Calculated properties

- LiLaSnBi (P4/nmm): r2SCAN+rVV10 median-to-maximum ratio of the plasma frequencies along the three principal axes 1, solar absorptivity of a planar surface 52 %, light transmittance τv of a layer of thickness 10 nm under daylight illumination 37 %, −ε1/ε2 at 1550 nm 0.62, power reflection coefficient at 1550 nm 63 %, polarised reflectance contrast ΔR at 1550 nm 40 points
- IrRh8Ru2V (P4/mmm, no. 123): r²SCAN median-to-maximum ratio of the plasma frequencies along the three principal axes 1, solar absorptivity of a planar surface 20 %, light transmittance τv of a layer of thickness 10 nm under daylight illumination 8 %, −ε1/ε2 at 633 nm 0.78, power reflection coefficient at 633 nm 79 %, polarised reflectance contrast ΔR at 633 nm 1 points
- ZrHf (P-6m2, no. 187): r²SCAN median-to-maximum ratio of the plasma frequencies along the three principal axes 1, solar absorptivity of a planar surface 40 %, light transmittance τv of a layer of thickness 10 nm under daylight illumination 15 %, −ε1/ε2 at 633 nm 0.00, power reflection coefficient at 633 nm 59 %, polarised reflectance contrast ΔR at 633 nm 18 points
- LuScTe2 (R-3m): r²SCAN median-to-maximum ratio of the plasma frequencies along the three principal axes 1, solar absorptivity of a planar surface 47 %, light transmittance τv of a layer of thickness 10 nm under daylight illumination 75 %, −ε1/ε2 at 532 nm 0.00, power reflection coefficient at 532 nm 16 %, polarised reflectance contrast ΔR at 532 nm 2 points
- Al8Li63N8 (P3m1, no. 156): r²SCAN median-to-maximum ratio of the plasma frequencies along the three principal axes 1, solar absorptivity of a planar surface 8 %, light transmittance τv of a layer of thickness 10 nm under daylight illumination 80 %, −ε1/ε2 at 800 nm 14.67, power reflection coefficient at 800 nm 97 %, polarised reflectance contrast ΔR at 800 nm 1 points
- SnBi3Ba4O12 (R-3, no. 148): r2SCAN+rVV10 median-to-maximum ratio of the plasma frequencies along the three principal axes 0.99, solar absorptivity of a planar surface 77 %, light transmittance τv of a layer of thickness 200 nm under daylight illumination 16 %, −ε1/ε2 at 555 nm 0.00, power reflection coefficient at 555 nm 8 %, polarised reflectance contrast ΔR at 555 nm 2 points
- GaAgMg (Pnma, no. 62): r²SCAN median-to-maximum ratio of the plasma frequencies along the three principal axes 0.93, solar absorptivity of a planar surface 30 %, light transmittance τv of a layer of thickness 10 nm under daylight illumination 15 %, −ε1/ε2 at 300 nm 1.71, power reflection coefficient at 300 nm 73 %, polarised reflectance contrast ΔR at 300 nm 4 points
- C54 TiGe2 (Fddd, no. 70): r²SCAN median-to-maximum ratio of the plasma frequencies along the three principal axes 0.97, solar absorptivity of a planar surface 42 %, light transmittance τv of a layer of thickness 10 nm under daylight illumination 19 %, −ε1/ε2 at 633 nm 0.00, power reflection coefficient at 633 nm 52 %, polarised reflectance contrast ΔR at 633 nm 10 points
- A15 Mo3Pt (Pm-3n): r²SCAN median-to-maximum ratio of the plasma frequencies along the three principal axes 1, solar absorptivity of a planar surface 30 %, light transmittance τv of a layer of thickness 200 nm under daylight illumination 0.00 %, −ε1/ε2 at 555 nm 0.32, power reflection coefficient at 555 nm 69 %, polarised reflectance contrast ΔR at 555 nm 0 points
- YCaTe2 (Fd-3m, no. 227): r²SCAN median-to-maximum ratio of the plasma frequencies along the three principal axes 1, solar absorptivity of a planar surface 63 %, light transmittance τv of a layer of thickness 200 nm under daylight illumination 11 %, −ε1/ε2 at 555 nm 0.00, power reflection coefficient at 555 nm 13 %, polarised reflectance contrast ΔR at 555 nm 0 points
- Zn2GaAl3 (Cmcm): r²SCAN median-to-maximum ratio of the plasma frequencies along the three principal axes 0.92, solar absorptivity of a planar surface 9 %, light transmittance τv of a layer of thickness 10 nm under daylight illumination 8 %, −ε1/ε2 at 633 nm 2.81, power reflection coefficient at 633 nm 92 %, polarised reflectance contrast ΔR at 633 nm 0 points
- IrTe2 (C2/m): r²SCAN median-to-maximum ratio of the plasma frequencies along the three principal axes 0.95, solar absorptivity of a planar surface 52 %, −ε1/ε2 at 1550 nm 0.00, power reflection coefficient at 1550 nm 49 %, polarised reflectance contrast ΔR at 1550 nm 22 points
- Ta3S2 (Aem2, no. 39): r2SCAN+rVV10 (remark: only rough, in a semimetal) median-to-maximum ratio of the plasma frequencies along the three principal axes 0.88
- Re2MoTi (I4/mmm, no. 139): r²SCAN median-to-maximum ratio of the plasma frequencies along the three principal axes 1, solar absorptivity of a planar surface 36 %, light transmittance τv of a layer of thickness 10 nm under daylight illumination 15 %, −ε1/ε2 at 633 nm 0.00, power reflection coefficient at 633 nm 60 %, polarised reflectance contrast ΔR at 633 nm 0 points
- Hg4Se3S (Pmn21, no. 31): r2SCAN+rVV10 (remark: only rough, in a semimetal) median-to-maximum ratio of the plasma frequencies along the three principal axes 0.95
- LiIn2Ga4 (Fmmm): r²SCAN median-to-maximum ratio of the plasma frequencies along the three principal axes 0.90, solar absorptivity of a planar surface 25 %, light transmittance τv of a layer of thickness 10 nm under daylight illumination 12 %, −ε1/ε2 at 300 nm 1.86, power reflection coefficient at 300 nm 77 %, polarised reflectance contrast ΔR at 300 nm 2 points
- In2Mg (P4/nmm, no. 129): r2SCAN+rVV10 median-to-maximum ratio of the plasma frequencies along the three principal axes 1, solar absorptivity of a planar surface 10 %, light transmittance τv of a layer of thickness 10 nm under daylight illumination 15 %, −ε1/ε2 at 633 nm 2.77, power reflection coefficient at 633 nm 90 %, polarised reflectance contrast ΔR at 633 nm 1 points
- Bi5NiSrLi3 (P4/nmm, no. 129): r²SCAN median-to-maximum ratio of the plasma frequencies along the three principal axes 1, solar absorptivity of a planar surface 23 %, light transmittance τv of a layer of thickness 10 nm under daylight illumination 48 %, −ε1/ε2 at 633 nm 2.16, power reflection coefficient at 633 nm 72 %, polarised reflectance contrast ΔR at 633 nm 46 points
- Y5Ge6 (Cmmm): r²SCAN median-to-maximum ratio of the plasma frequencies along the three principal axes 0.53, solar absorptivity of a planar surface 48 %, light transmittance τv of a layer of thickness 200 nm under daylight illumination 0.00 %, −ε1/ε2 at 555 nm 0.00, power reflection coefficient at 555 nm 45 %, polarised reflectance contrast ΔR at 555 nm 5 points
- Y3N2F2 (Cmcm, no. 63): r2SCAN+D4 median-to-maximum ratio of the plasma frequencies along the three principal axes 0.50, solar absorptivity of a planar surface 76 %
- Cs2Au3 (R-3m): r²SCAN median-to-maximum ratio of the plasma frequencies along the three principal axes 1, solar absorptivity of a planar surface 58 %, −ε1/ε2 at 1550 nm 0.83, power reflection coefficient at 1550 nm 61 %, polarised reflectance contrast ΔR at 1550 nm 48 points
- Li2B (Cmcm, no. 63): r²SCAN median-to-maximum ratio of the plasma frequencies along the three principal axes 0.62, solar absorptivity of a planar surface 47 %, light transmittance τv of a layer of thickness 10 nm under daylight illumination 41 %, −ε1/ε2 at 633 nm 0.21, power reflection coefficient at 633 nm 48 %, polarised reflectance contrast ΔR at 633 nm 39 points
- Ti5N2 (C2/c): r²SCAN median-to-maximum ratio of the plasma frequencies along the three principal axes 0.83, solar absorptivity of a planar surface 45 %, light transmittance τv of a layer of thickness 10 nm under daylight illumination 24 %, −ε1/ε2 at 633 nm 0.00, power reflection coefficient at 633 nm 49 %, polarised reflectance contrast ΔR at 633 nm 3 points
- GeNbSe (P4/nmm, no. 129): r²SCAN median-to-maximum ratio of the plasma frequencies along the three principal axes 1, solar absorptivity of a planar surface 58 %, light transmittance τv of a layer of thickness 10 nm under daylight illumination 31 %, −ε1/ε2 at 633 nm 0.00, power reflection coefficient at 633 nm 39 %, polarised reflectance contrast ΔR at 633 nm 1 points
- NbTi2CoS6 (R-3, no. 148): r²SCAN median-to-maximum ratio of the plasma frequencies along the three principal axes 1, solar absorptivity of a planar surface 59 %, light transmittance τv of a layer of thickness 10 nm under daylight illumination 46 %, −ε1/ε2 at 633 nm 0.00, power reflection coefficient at 633 nm 38 %, polarised reflectance contrast ΔR at 633 nm 9 points
- K4PdAu5 (C2/m): r²SCAN median-to-maximum ratio of the plasma frequencies along the three principal axes 0.48, solar absorptivity of a planar surface 52 %, CIELAB a* − b* -7.0
- Hg2Mg (P4/nmm, no. 129): r²SCAN median-to-maximum ratio of the plasma frequencies along the three principal axes 1, solar absorptivity of a planar surface 21 %, light transmittance τv of a layer of thickness 10 nm under daylight illumination 18 %, −ε1/ε2 at 300 nm 2.17, power reflection coefficient at 300 nm 75 %, polarised reflectance contrast ΔR at 300 nm 3 points
- CoFe3Pa2 (P63/mmc, no. 194): r²SCAN median-to-maximum ratio of the plasma frequencies along the three principal axes 0.94, solar absorptivity of a planar surface 37 %, light transmittance τv of a layer of thickness 10 nm under daylight illumination 13 %, −ε1/ε2 at 633 nm 0.00, power reflection coefficient at 633 nm 62 %, polarised reflectance contrast ΔR at 633 nm 3 points
- CoMn7 (Im-3m, no. 229): r²SCAN median-to-maximum ratio of the plasma frequencies along the three principal axes 1, solar absorptivity of a planar surface 48 %, light transmittance τv of a layer of thickness 200 nm under daylight illumination 0.00 %, −ε1/ε2 at 555 nm 0.00, power reflection coefficient at 555 nm 43 %, polarised reflectance contrast ΔR at 555 nm 0 points
- Zr2S (P63/mmc): r²SCAN median-to-maximum ratio of the plasma frequencies along the three principal axes 0.84, solar absorptivity of a planar surface 51 %, light transmittance τv of a layer of thickness 10 nm under daylight illumination 25 %, −ε1/ε2 at 633 nm 0.00, power reflection coefficient at 633 nm 50 %, polarised reflectance contrast ΔR at 633 nm 4 points
- Hf2CI2 (P-3m1, no. 164): r²SCAN median-to-maximum ratio of the plasma frequencies along the three principal axes 1, solar absorptivity of a planar surface 62 %, light transmittance τv of a layer of thickness 200 nm under daylight illumination 5 %, −ε1/ε2 at 555 nm 0.00, power reflection coefficient at 555 nm 22 %, polarised reflectance contrast ΔR at 555 nm 12 points
- Nb2N3 (Pnma, no. 62): r²SCAN median-to-maximum ratio of the plasma frequencies along the three principal axes 0.65, solar absorptivity of a planar surface 61 %, light transmittance τv of a layer of thickness 10 nm under daylight illumination 35 %, −ε1/ε2 at 633 nm 0.00, power reflection coefficient at 633 nm 38 %, polarised reflectance contrast ΔR at 633 nm 2 points